Calculated properties

According to r²SCAN+rVV10, a free-standing GeO₂(110) thin film (rutile, P42/mnm, 4 cation layers) (double-sided adsorption, 4 HF per side per (2×1) cell of 36 Å²) (remark: not checked against measurements) has a surface stress f_xx (x along the 5.75 Å cell edge, tensile > 0) of -0.37 N/m, a tension-positive surface stress at right angles to the cell's 5.75 Å side of 0.32 N/m and an absolute value of the shear surface stress τ_xy with x parallel to the 5.75 Å lattice vector of 0.00 N/m.